Within r2SCAN+U, Al6W3O16 (space group P-1, no. 2) is found to have a formation energy per atom of -2.86 eV atom⁻¹.